Calculated properties

Calculations on the reaction Co(CO)₄(gas) + 6 SiH₂Cl₂(gas) ⟶ CoSi₂(solid) + 4 SiHCl₃(gas) + 4 CO(gas) + 4 H₂(gas) with RPBE//rev-vdW-DF2 (remark: this method missed its lab check, putting depositions too far uphill) yield an electronic reaction energy of 0.92 eV, a reaction free energy with each gas at 1 bar (200 °C) of -1.96 eV, a reaction free energy with each gas at 1 bar (300 °C) of -2.49 eV and a reaction free energy with each gas at 1 bar (400 °C) of -3.02 eV.

Calculations on interstitial H near the interface of monoclinic ZrO2(001) on amorphous SiO2 (0.4 Å into the amorphous SiO2 from interface 1, bonded to 1 O at charge +1, bonded to 2 Zr at charge -1) with r²SCAN (remark: one site in one model; shallow levels aren't counted; its depth differs with its charge) yield a stable charge with the Fermi level at the VBM of monoclinic ZrO2 of 1 e and a stable charge with the Fermi level at the CBM of monoclinic ZrO2 of -1 e.

Calculations on a normal Si-Si bond close to the Si(001)/SiO₂ interface in model 3 (1.6 Å into the Si from interface 1, total charge 0, reaction: Si-Si + NH3 → Si-NH2 + H-Si) with r²SCAN (remark: one path at one site in one model; not checked against measurements) yield an energy of the initial state relative to the neutral site alone and NH3 in the gas of -0.05 eV and an energy of the final state relative to the neutral site alone and NH3 in the gas of 1.03 eV.

With rev-vdW-DF2, we obtain for surface-bound atomic chlorine on ruthenium (101̄1) (1.5 Cl atoms per nm², energetically preferred site) a height of Cl above the clean surface's top atoms of 1.79 Å, a distance from Cl to the nearest Ru of 2.43 Å and a Bader charge of Cl of -0.42 e.

With r2SCAN + defect scattering theory, we obtain for an added C atom in PtAl2 in Fm-3m (having taken the site of one Pt, which it pushed off) (remark: not checked against measurements; less reliable, as a host atom has left its site; another form has nearly the same energy) a residual resistivity in the dilute limit of 17.6 μΩ cm per at.%.

With LAK on r2SCAN geometries, we obtain for anatase TiO₂ (I41/amd) doped with Sb on 3.12% of the Ti sites (9.1×10²⁰ cm⁻³) (neutral dopants in a periodic supercell, undoped r2SCAN lattice parameters, without SOC) (remark: the same calculation in HSE06 missed its lab check) a Fermi level above the valence band edge of 3.153 eV, an optical effective mass of the electrons of 0.941 m_e and a unscreened plasma energy of 1.16 eV.

With optB88-vdW//rev-vdW-DF2, we obtain for the reaction 1/2 [Cu(Me-amd)]2(g) + 1/4 O3(g) → Cu(s) + 3/4 HMe-amd(g) + 1/4 CH3NC(CH3)NCO(g) + 1/4 O2(g) (HMe-amd: N,N'-dimethylacetamidine, Me-amd: N,N'-dimethylacetamidinate) (remark: this method missed its lab check, putting depositions too far uphill) an electronic reaction energy of -1.08 eV, a reaction free energy with each gas at 1 bar (200 °C) of -1.56 eV, a reaction free energy with each gas at 1 bar (300 °C) of -1.66 eV and a reaction free energy with each gas at 1 bar (400 °C) of -1.75 eV.

Calculations on N₂ on the (111) surface of rhodium precovered with 3.0 CH₂CHCH₂ species per nm² (cell cross-section 1.01 nm^2) with RPBE//rev-vdW-DF2 (remark: the same calculation in rev-vdW-DF2 missed its lab check on clean surfaces) yield an adsorption energy (negative if bound) of 0.06 eV and a change in adsorption energy from the clean surface (positive if weaker) of 0.27 eV.

With RPBE ΔSCF on r2SCAN+rVV10 geometries, we obtain for a surface Co atom (bonded to 9 Co, and to F of the adsorbate; 0.1 Å above the adsorbate-free surface's top heavy atom; one of 3 alike) beside reacted CF2 (split into CF (on Co) and F (on Co)) on bare Co(0001) (coverage 1.19 per nm²) (remark: its lab check passed, but had no case like this; its calibration, in a metal, may not carry over; other products may be lower; about the mean of a spin-split line) a core-level Co 2p3/2 binding energy (from the Fermi level, calibrated to one measured line) of 778.12 eV.

Calculations on the reaction IrCp(CO)2* → Ir(cyclo[CCHCHCHCH])(CO)2* + H* on Ir(111) precovered with 5.0 O per nm² (cell cross-section 1.61 nm^2) with rev-vdW-DF2 (remark: this method missed its lab check on clean surfaces' barriers; an adsorbate's ring lies on the surface, and has nearly left its metal) yield an activation barrier from the adsorbed reactant of 0.58 eV.

With r2SCAN on r2SCAN+rVV10 geometries, we obtain for a C atom (in C2H5S; bonded to 2 H, C and S) of reacted EtSH (split into C2H5S (on Zn) and H2O (with OH from the slab, with no bond to the surface)) on hydroxylated wurtzite ZnO(10-10), with 3.0 terminal OH, 3.0 bridging OH and 3.0 H2O per nm² (coverage 0.75 per nm²) (remark: other products may be lower) a Bader charge of C (ground state) of 0.01 e, a Bader charge of C (with the core hole, counting its charge) of -1.08 e and an adsorbate's gain of Bader electrons with the core hole (which overstates the charge transfer) of 0.21.

Calculations on a Mo atom (in Cl4Mo; bonded to 4 Cl, and to 4 Pd of the surface) of the adsorbed product of the step MoCl5 → MoCl4* + Cl* on pristine Pd(111) (adsorbed at a surface density of 0.95 × 10¹⁴ per cm²) with r2SCAN ΔSCF on r2SCAN+rVV10 geometries (remark: not checked against measurements; may be in another magnetic state; the product may have lower forms; may include a change of magnetic state; less sure for a transition metal in a compound) yield a core-level Mo 3d5/2 binding-energy shift (relative to Mo bonded to 6 C in gaseous hexacarbonylmolybdenum, after adding the adsorbate-free surface's work function) of -1.21 eV and a final-state (screening) part of the Mo 3d5/2 shift (relative to Mo bonded to 6 C in gaseous hexacarbonylmolybdenum, after adding the adsorbate-free surface's work function) of -3.84 eV.

With r2SCAN+rVV10, we obtain for a 6-atom Pd cluster on monolayer MoSe2 (lowest heaped or upright form) a shortest Pd-Pd distance within the cluster of 2.57 Å, a shortest distance to a surface Se atom of 2.40 Å, a net Bader charge on the cluster of -0.01 e, a net Hirshfeld spin moment on the cluster of 0.0 μB and an adhesion energy against the free cluster frozen in this shape (positive if bound) of 5.77 eV.

With r2SCAN+rVV10, we obtain for the removal of one surface atom as NH3(g) on β-Si3N4(0001) with 6.0 OH and 6.0 NH per nm², after adsorbing 5.3 HF per nm² (1.50 nm² cell) (remark: not checked against measurements; a rebuilt layer, which a real surface needn't reach; an upper bound; the starting surface has a lower form) a removal energy (at the easiest site found, with any ligands taken from the surface) of 0.58 eV.

With r²SCAN, we obtain for an In atom (bonded to 5 O; 2.55 Å from the defect) at an O vacancy (charge +2; the missing O was bonded to 2 In, 1 Ga and 1 Zn; nearest metals In at 2.4 Å, In at 2.5 Å, Ga at 2.6 Å, Zn at 2.9 Å and Zn at 3.0 Å) in amorphous In-Ga-Zn oxide (In:Ga:Zn = 3:2:1) (remark: such values missed their lab check, which had only other elements; a learned potential made the glass) a quadrupole coupling C_Q of ¹¹⁵In of -275 MHz and a field-gradient asymmetry η of 0.83.

Calculations on an AbbA BccB-stacked parallel GaSe bilayer (1 GPa pressure applied perpendicular to the layers, first letter is the lowest site, anion sites in capitals) with rev-vdW-DF2 (remark: not checked against measurements) yield a valence band maximum relative to the vacuum above of -5.607 eV and a conduction band minimum relative to the vacuum above of -4.314 eV.

Calculations on O_i in the interfacial region of HfO₂ on Si(001) (interface 2, HfO₂ against the lower (001) face of Si, 0.6 Å into the Si, bonded to 2 Si when charged +2, to 2 Si when charged 0) with HISS (remark: one site in one model; the same calculation in HSE06 missed its lab check) yield an effective correlation energy U (charge +1) of -1.36 eV.

Calculations on an ordered monolayer of the phosphonic acid C11H26NO3P (R-PO(OH)2 → RPO3H* + ½ H2, R = 11-aminoundecyl) on unfunctionalized TiN(100) (molecules packed at 3.2 per nm², 2 to a cell) with BEEF-vdW on rev-vdW-DF2 geometries (remark: not checked against measurements) yield a reaction energy per molecule (from the uncoated surface and the gas, negative if favourable) of -3.34 eV and a work function of the uncoated surface of 3.14 eV.

Calculations on Co_Ge in tetragonal germania (charge 0, spin 1/2, about D2h symmetry, nucleus: O with 1 Co at 1.87 Å and 2 Ge at 1.89 Å, 1.87 Å from the atom with the most spin, mean of 2 alike) with r2SCAN on HSE06 geometries yield a quadrupole coupling eQVzz/h of ¹⁷O of 7.69 MHz and a net spin on the atom (in its Voronoi cell) of 0.051 electrons.

Calculations on an O atom (bonded to 1 In and 3 Zn; 2.78 Å from the defect) at interstitial H (charge +1; as a hydroxyl; nearest metals Zn at 2.4 Å, Zn at 2.5 Å, Zn at 2.5 Å, In at 2.6 Å and In at 2.7 Å) in amorphous phase of In-Ga-Zn-O with 5:1:3 cation stoichiometry with HSE06 on r2SCAN geometries (remark: such values missed their lab check; a learned potential made the glass; the structure isn't a minimum in HSE06; includes a lasting rearrangement of the glass) yield a quadrupole coupling C_Q of ¹⁷O of -2.14 MHz.

With r²SCAN, we obtain for an O atom (neighbours In at 2.01 Å (which has 4 O), In at 2.14 Å (5 O), In at 2.24 Å (6 O); 2.52 Å from the defect) at an O vacancy (charge 0; the missing O was bonded to 2 In and 1 Ga; nearest metals In at 1.6 Å, Ga at 1.7 Å, In at 2.2 Å, In at 3.1 Å and Zn at 3.5 Å) in amorphous phase of In-Ga-Zn-O with 3:1:1 cation stoichiometry (remark: not checked against measurements; a learned potential made the glass; with the core hole its sign may differ) an initial-state O 1s binding-energy shift (relative to its element's mean in the defect-free film) of 0.22 eV and an initial-state O 1s binding-energy shift (relative to the same atom without the defect) of 0.53 eV.

With optB86b-vdW, we obtain for a ZrSSe (Se-Zr-S from the bottom) on HfSe₂ bilayer midway between AbC AbC and AbC BcA stacking (sites labeled bottom to top, uppercase for anions and lowercase for cations, strained to the same lattice parameter) (remark: not checked against measurements) an electrostatic potential step (vacuum above minus below) of 1.1 mV.

Calculations on a Zn atom (neighbours O at 1.95, 1.98 and 2.02 Å; H at 1.76 Å; nearest metal Zn at 2.90 Å; 1.76 Å from the defect) at an O vacancy holding two H (charge +2; as one H on metal and a hydroxyl; the missing O was bonded to 4 Zn; nearest metals Zn at 1.9 Å, Zn at 1.9 Å, Zn at 2.1 Å, Zn at 3.2 Å and Zn at 3.4 Å) in a-InZnO (In:Zn = 1:3) with r²SCAN (remark: such values missed their lab check; a learned potential made the glass) yield a quadrupole coupling C_Q of ⁶⁷Zn of 12.2 MHz and a field-gradient asymmetry η of 0.65.

With ωB97M-V/SMD//B3LYP-D4, we obtain for the wet-etch step in which aqueous HF breaks the Ge-O bond of GeH₂(GeH₃)-OH (a cluster representing germanium) (with 3 extra explicit water molecules and 1 M etchant, via an associative route) (remark: this method missed its lab check) a Gibbs energy of the product complex relative to the separated reactants (25 °C) of 11.3 kJ/mol.

Calculations on an O atom (bonded to 4 In; 3.04 Å from the defect) at an O vacancy holding one H (charge +1; as H on metal; the missing O was bonded to 4 In; nearest metals In at 1.9 Å, In at 2.2 Å, In at 2.2 Å, In at 2.7 Å and In at 3.4 Å) in amorphous form of In₂O₃ with r²SCAN (remark: not checked against measurements; a learned potential made the glass; without the cell's charged background, about 0.2 eV higher per unit of positive charge; with the core hole its sign may differ) yield an initial-state O 1s binding-energy shift (relative to its element's mean in the defect-free film) of 0.08 eV and an initial-state O 1s binding-energy shift (relative to the same atom without the defect) of 0.08 eV.

Calculations on the reaction Sc* + 3 F* + 2 Hdmae(g) → Sc vacancy + ScF(dmae)2(g) + 2 HF(g) (dmae = 2-dimethylaminoethoxide) at a top Sc atom (originally bonded to 5 F) on five-coordinate site of ScF₃(100) (1.62 nm^2 surface supercell) with r2SCAN+rVV10 (remark: this method missed its lab check on which materials etch; includes a rearrangement of the surface; the vacancy's form may be peculiar to r2SCAN+rVV10) yield an overall reaction energy per atom removed of 4.79 eV.

With HSE06, we obtain for the Zr_Hf-Cuᵢ associate in monoclinic hafnia (energetically preferred configuration in each charge state) (remark: not checked against measurements) a relaxation volume (charge +2, Fermi level at the valence band top) of 7.4 Å³ and a relaxation volume (charge +2, Fermi level at the conduction band bottom) of 7.5 Å³.

Calculations on one impact of a neutral 50 eV Ar atom on reconstructed F-terminated a-Al₂O₃ surface (polar angle 0°, aim offset 0.1 Å from the middle of the largest open gap between the top atoms, incoming line 0.39 Å from Al (1.4 Å below top) and 1.55 Å from O (0.9 Å below top), 0 K substrate, depths below the host's highest atom, negative above it) with r2SCAN molecular dynamics (remark: one trajectory, not a mean; a learned potential made the glass) yield a kinetic energy of the projectile (at 33.1 fs) of 2.32 eV, a kinetic energy of the projectile (at 52.9 fs) of 2.14 eV, a kinetic energy of the projectile (at 102.1 fs) of 1.39 eV, a kinetic energy of the projectile (at 124.8 fs) of 1.76 eV, a kinetic energy of the projectile (at 146.2 fs) of 1.90 eV and a kinetic energy of the projectile (at 187.4 fs) of 2.00 eV.

Calculations on polar orthorhombic (Pca21) ZrO2 with Y on 12.5% of the cation sites and compensating vacancies on 3.12% of the O sites (clamped to the polar phase's (001) plane at 0% biaxial strain, in its own lowest orientation, one quasi-random Zr28Y4O62 cell) with r2SCAN+rVV10 yield a volume per cation site of 34.72 Å³ and a mean in-plane stress (positive if tensile) of 0.0 GPa.

With ωB97X-D3(BJ), we obtain for Rh(CH₂CHCH₂)(CO)₂ + Ga(CH₃)₃ → Rh(CH₃)(CO)₂ + Ga(CH₂CHCH₂)(CH₃)₂ (gas-phase ligand exchange) a Rh-C distance (new bond in the first product) of 2.04 Å, a Rh-C Mayer bond order (new bond in the first product) of 0.86, a Hirshfeld charge on the Rh in the first product of 0.23 e, a Ga-C distance (new bond in the second product) of 1.99 Å, a Ga-C Mayer bond order (new bond in the second product) of 1.19 and a Hirshfeld charge on the Ga in the second product of 0.48 e.

Calculations on the intermediate in the aqueous cleavage of the Si-O bond of Si(OH)3-OSiH3 (a cluster model of SiO2) by H3PO4 (no further explicit waters, etchant at 1 mol/L, associative path; at this point: adduct) with ωB97M-V/SMD//B3LYP-D4 yield a Si-O Wiberg bond order (bond to the leaving group) of 0.31, an intrinsic atomic orbital charge on the central Si of 1.90 e and an intrinsic atomic orbital charge on the leaving O of -0.81 e.

Calculations on Ti_Al in Ga₃AlP₄ in P4̄3m (alloy with ordered site occupancies) with DD-RSH-CAM (remark: this method missed its lab check) yield a highest stable charge of 1 e and a lowest stable charge of -1 e.